Calculated properties

Crystal	Symmetry	Case	Functional	Remark	Result
polar orthorhombic (Pca21) HfO2 with In on 6.25% of the cation sites and compensating vacancies on 1.56% of the O sites	-	stress-free, one quasi-random Hf30In2O63 cell	r2SCAN+rVV10	-	volume per cation site 33.29 Å³; mean polar displacement of the anions from their fluorite sites 0.267 Å
amorphous Ta2O5 with 4.7 OH per nm²	-	tricarbonyl(trimethylenemethane)ruthenium adsorbed on a full inhibitor layer of acetic acid (bound by AcOH + OH* → C2H3O2* + H2O; 3.9 per nm²), less one molecule per cell,, 1.27 nm² cell	transition-state theory on ωB97M-V//r2SCAN+rVV10	not checked against measurements; one patch of a glass that a learned potential made; the slab has a lower form; with estimated vibrations	Arrhenius activation energy of molecular desorption (250 °C) 1.10 eV; log10 of the rate constant of molecular desorption in s⁻¹ (150 °C) 4.4; log10 of the rate constant of molecular desorption in s⁻¹ (250 °C) 7.0; log10 of the rate constant of molecular desorption in s⁻¹ (350 °C) 8.7
HfZrO$_{4}$	Pc	Cu substituting for Hf (Cu$_{Hf}$), polar orthorhombic phase, Hf and Zr in alternate (001) planes, charge 0, spin 3/2, about C1 symmetry, nucleus: Hf with 7 O at 2.01 to 2.36 Å, 4.01 Å from the atom with the most spin	r2SCAN on HSE06 geometries	hardly checked against measurements for such a metal; a lower, rearranged state exists; the isotropic part lacks core polarization	isotropic ¹⁷⁷Hf hyperfine coupling a -4.17 MHz; axial ¹⁷⁷Hf hyperfine coupling b (A∥ = a + 2b) 0.07 MHz
adsorbed TaF$_{2}$ on Al-terminated Al$_{3}$Ta(110)	-	-	optB88-vdW//rev-vdW-DF2	the same calculation in rev-vdW-DF2 missed its lab check	formation energy (against Ta(s), HF(g) and H2(g)) -2.25 eV
K$_{4}$P$_{3}$	Cmcm	structure optimized with r2SCAN, axes chosen so that c > b > a	HSE06	without dispersion, so weakly bound layers or chains may lie too far apart	ballistic conductance per area (across the (111) plane) 0.161 ×10¹⁵ S/m²
homolytic cleavage of the Nb–Br bond in gaseous NbBr	-	-	ωB97M-V//ωB97X-D3(BJ)	not checked against measurements; includes a large, rough spin-orbit shift	bond dissociation energy at 0 K 3.83 eV
low-density amorphous InGaZnO$_{4}$ (5.53 g/cm³)	-	O atom (bonded to 1 In and 3 Zn; 3.33 Å from the defect) at an O vacancy (charge 0; the missing O was bonded to 1 Ga and 2 Zn; nearest metals Zn at 1.7 Å, Ga at 1.9 Å, Zn at 2.5 Å, Zn at 3.3 Å and Ga at 3.8 Å)	LAK on r2SCAN geometries	such values missed their lab check; a learned potential made the glass; it may ionize in a larger cell	quadrupole coupling C_Q of ¹⁷O 1.82 MHz
the gas-phase ion-pair formation e⁻ + Fe(C2Me2)(CO)3 → Fe(C2Me2)(CO)2⁻ + CO⁺ + e⁻	-	C2Me2: 2-butyne	ωB97M-V//ωB97X-D3(BJ)	not checked against measurements; the double hybrid and the other functionals disagree; spin-contaminated	thermochemical threshold energy at 0 K 13.97 eV
acid dissociation [Cu(NH$_{2}$OH)(H$_{2}$O)$_{3}$]⁺ ⇌ [Cu(NH$_{2}$OH)(OH)] + 2 H$_{2}$O + H⁺ in water	-	ligand, in any protonation state: hydroxylamine	ωB97M-V/SMD//B3LYP-D4 with 12 explicit outer waters	this method missed its lab check; the method's mean absolute error on like measurements is 1.6 log units	pKa at 25 °C 9.2; standard Gibbs energy of reaction at 25 °C 52.4 kJ/mol
4H-SiC	P63mc	vacancy of Si next to interstitial F, 4H polytype, charge -2, spin 1/2, on the quasi-cubic site of Si, about Cs symmetry, nucleus: Si with 4 C at 1.82 to 1.90 Å, 1.82 Å from the atom with the most spin, mean of 2 alike	r2SCAN on HSE06 geometries	-	net spin on the atom (in its Voronoi cell) 0.001 electrons
an N dangling bond (backed by two Si) near the interface of Si3N4 on the polar faces of GaN	-	3.4 Å into the amorphous Si3N4 from interface 2, the N face, (000-1), of GaN against Si3N4	TASK	one site in one model; shallow levels aren't counted; the defect moves or rebonds away from this site	stable charge with the Fermi level at the VBM of GaN 1 e; stable charge with the Fermi level at the CBM of GaN -1 e
loss of one F atom from adsorbed IrF$_{6}$ to the Ir(111) surface, leaving IrF$_{5}$* and F*, at a NH precoverage of 3.9 per nm²	-	slab cell with a surface area of 1.03 nm²	harmonic transition-state theory on optB88-vdW//rev-vdW-DF2	the same calculation in rev-vdW-DF2 missed its lab check on clean surfaces' barriers; the layer has a lower arrangement that the search missed; the barrier may be far too high, as the path may not begin at the reactant's lowest pose; the search may have missed a lower arrangement of the layer; may be too fast, as any rise to the separated fragments isn't counted	log10 of the forward rate constant in s⁻¹ (200 °C) 7.7; log10 of the forward rate constant in s⁻¹ (300 °C) 8.5; log10 of the forward rate constant in s⁻¹ (400 °C) 9.1; log10 of the reaction probability per collision from the gas (300 °C, if the layer doesn't block it) 0.0
baddeleyite-type HfO$_{2}$	-	Cu substituting for Hf (Cu$_{Hf}$), total magnetic moment 1 μB for q = -2 and 0 μB for q = -3	HISS	such barriers missed their lab check, and real ones can be far lower	classical capture barrier from the configuration-coordinate curves (electron capture at charge -2) 0.03 eV; Marcus capture barrier (electron capture at charge -2) 0.04 eV
the reaction TiF* → Ti* + F* on Si-terminated C54-TiSi2(111)	-	-	harmonic transition-state theory on r2SCAN+rVV10//rev-vdW-DF2	the same calculation in rev-vdW-DF2 missed its lab check on barriers	log10 of the forward rate constant in s⁻¹ (200 °C) 1.8; log10 of the forward rate constant in s⁻¹ (300 °C) 3.6; log10 of the forward rate constant in s⁻¹ (400 °C) 4.9; log10 of the backward rate constant in s⁻¹ (300 °C, per site at unit coverages) 12.3
monoclinic ZrO$_{2}$	P2$_{1}$/c	Ti substituting for Zr (Ti$_{Zr}$), charge +1, spin 1/2, about C1 symmetry, nucleus: O with 3 Zr at 2.03 to 2.21 Å, 2.78 Å from the atom with the most spin	HSE06	a lower, rearranged state exists	isotropic ¹⁷O hyperfine coupling a -6.67 MHz; axial ¹⁷O hyperfine coupling b (A∥ = a + 2b) -6.38 MHz; quadrupole coupling eQVzz/h of ¹⁷O -1.21 MHz; field-gradient asymmetry η 0.82; net spin on the atom (in its Voronoi cell) 0.035 electrons; net s spin on the atom (in its PAW sphere) 0.001 electrons
an adlayer of PF3 on Al/Ru-terminated RuAl(110)	-	1.01 nm² cell	r2SCAN+rVV10//rev-vdW-DF2	not checked against measurements; the slab's lower magnetic state isn't used	mean adsorption energy per adsorbate (negative if bound) (1.0 per nm²) -2.42 eV; mean adsorption energy per adsorbate (negative if bound) (2.0 per nm²) -2.48 eV; mean adsorption energy per adsorbate (negative if bound) (3.0 per nm²) -2.50 eV; mean adsorption energy per adsorbate (negative if bound) (3.9 per nm²) -2.51 eV; mean adsorption energy per adsorbate (negative if bound) (4.9 per nm²) -2.40 eV; mean adsorption energy per adsorbate (negative if bound) (5.9 per nm²) -2.19 eV
amorphous In-Ga oxide (In:Ga = 1:5)	-	O atom (neighbours Ga at 1.84 Å (which has 4 O), Ga at 1.89 Å (4 O), In at 2.20 Å (5 O); 2.44 Å from the defect) at an O vacancy (charge +2; the missing O was bonded to 3 Ga; nearest metals Ga at 2.1 Å, Ga at 2.6 Å, Ga at 2.7 Å, Ga at 3.1 Å and Ga at 3.4 Å)	HSE06 ΔSCF on r2SCAN geometries	not checked against measurements; a learned potential made the glass; includes a lasting rearrangement of the glass; without the cell's charged background, about 0.2 eV higher per unit of positive charge	core-level O 1s binding-energy shift (relative to its element's mean in the defect-free film) 0.38 eV
amorphous In-Zn oxide (In:Zn = 1:1)	-	O atom (bonded to 1 In and 3 Zn at 2.00 to 2.06 Å), defect-free, quenched sample 3	LAK on r2SCAN geometries	such values missed their lab check; a learned potential made the glass	quadrupole coupling C_Q of ¹⁷O -2.29 MHz
gaseous SeHCl	-	name: chlorohydridoselenium	binary-encounter-Bethe (BEB) theory on Hartree-Fock orbitals with an ωB97M-V threshold	not checked against measurements	total electron-impact ionization cross section at 70 eV 7.66 Å²; total electron-impact ionization cross section at 100 eV 7.20 Å²; total electron-impact ionization cross section at 200 eV 5.41 Å²; total electron-impact ionization cross section at 500 eV 3.03 Å²; total electron-impact ionization cross section at 1000 eV 1.80 Å²
gas-phase reaction CH3C(O)OH + cyclo[NHSiH2NHSiH2] → CH3C(O)OSiH2NHSiH2NH2	-	second reactant: a molecular model of a silazane ring of two Si; surface modeled: silicon nitride	PW6B95-D3(BJ)//ωB97X-D3(BJ)	not checked against measurements; a structure keeps a stray imaginary mode	activation enthalpy at 298 K (from separated reactants, singlet path) -22.9 kJ/mol
Ag	Fm-3m	O interstitial (O$_{i}$), H$_{2}$O/H$_{2}$ atmosphere at 1 bar per gas, in the absence of compound formation	RPBE on rescaled r2SCAN geometries	the same calculation in r2SCAN missed its lab check on heats of solution	log10 of the solubility in O atoms per host atom (100 °C) -38.0; log10 of the solubility in O atoms per host atom (400 °C) -21.8; log10 of the solubility in O atoms per host atom (800 °C) -14.2
gas-phase reaction Al(CH3)3 + Si(OCH3)(OSiH3)3 → Al(OSi(OSiH3)3)(CH3)2 + C2H6	-	second reactant: a molecular model of a methoxy group; surface modeled: silica	ωB97M-V//ωB97X-D3(BJ)	not checked against measurements; the new group bends back onto the metal, which a surface may not allow	reaction enthalpy at 298 K -220.8 kJ/mol; Gibbs energy of reaction at 100 °C and 1 bar -198.0 kJ/mol; Gibbs energy of reaction at 200 °C and 1 bar -193.2 kJ/mol; Gibbs energy of reaction at 300 °C and 1 bar -188.5 kJ/mol; Gibbs energy of reaction at 400 °C and 1 bar -183.9 kJ/mol
rock-salt TiC	Fm-3m	r2SCAN structure	LAK	-	mean Fermi velocity 7.35 ×10⁵ m/s
gas-phase reaction MoCl5 + HOSiH2OSiH2OH → Mo(OSiH2OSiH2OH)Cl4 + HCl	-	second reactant: a molecular model of a pair of neighbouring silanols; surface modeled: silica	transition-state theory with Eckart tunneling on ωB97M-V//ωB97X-D3(BJ)	not checked against measurements; a proton relay through the neighboring OH wasn't searched, and can be far lower	log10 of the reaction probability per collision (100 °C, high-pressure limit) -6.5; log10 of the reaction probability per collision (200 °C, high-pressure limit) -6.6; log10 of the reaction probability per collision (300 °C, high-pressure limit) -6.7; log10 of the reaction probability per collision (400 °C, high-pressure limit) -6.7
Sr2N	R-3m	-	r2SCAN	without dispersion, so weakly bound layers or chains may lie too far apart	lattice constant a (hexagonal axes) 3.836 Å; lattice constant c (hexagonal axes) 21.034 Å
ScI$_{3}$* on Al/Sc-terminated Al$_{3}$Sc(111)	-	-	rev-vdW-DF2	this method missed its lab check	adsorption energy (negative if bound) -3.60 eV; formation energy (against Sc(s), HI(g) and H2(g)) -7.62 eV
gaseous AuCl(C2H4)⁻	-	doublet, anion of: chloro(ethylene)gold	ωB97X-D3(BJ)	-	Au-Cl distance 2.357 Å; shortest Au-C distance (center to ligand) 2.083 Å; longest Au-C distance (center to ligand) 2.883 Å; C2H4-Au-Cl angle 162 degrees
wurtzite-type AlN with scandium substituted on 4.17% of the cation sites	-	zero pressure, one Al$_{46}$Sc$_{2}$N$_{48}$ SQS	r2SCAN	-	lattice constant a 3.125 Å; lattice constant c 4.990 Å
the gas-phase dissociative ionization e⁻ + Zr(CH2tBu)Cl3 → Zr(CH2tBu)Cl2⁺ (rearranged) + Cl + 2 e⁻	-	-	ωB97M-V//ωB97X-D3(BJ)	not checked against measurements	thermochemical threshold energy at 0 K 11.38 eV
reaction Mo(C6H6)2(g) + 6 O2(g) → Mo(s) + C6H6(g) + 6 CO2(g) + 3 H2(g)	-	-	CCSD(T) with measured sublimation enthalpies	-	reaction enthalpy at 298 K -27.11 eV
PF$_{3}$ on N/Rh(111) at an N precoverage of 6.0 atoms/nm²	-	slab cell with a surface area of 1.01 nm²	rev-vdW-DF2	the layer rearranges into a lower form than its reference	net Bader charge on the adsorbate 0.14 e; work function change on adsorption -0.09 eV; highest harmonic wavenumber of the adsorbate 849 cm-1
Ni$_{3}$Al	Pm-3m	V_Al–F complex, F coordinated by 1 Al and 2 Ni, one Ni displaced from its lattice site onto the Al sublattice	PBEsol on rescaled r2SCAN geometries	not checked against measurements; run without spin, though r2SCAN would give the crystal moments	binding energy of interstitial F to the vacancy (positive if they attract, without zero-point energy) 2.74 eV; binding energy of interstitial F to the vacancy (positive if they attract, with zero-point energy from r2SCAN) 2.78 eV